With DFT (PBEsol), we obtain for randomly placed V atoms on Si sites in VSi2 (P6222) (5.8 per 100 lattice sites, or 9% of the Si sites) a shortest V–V distance of 2.44 Å, a d_min(V–Si) of 2.45 Å and a shortest Si–Si distance of 2.43 Å.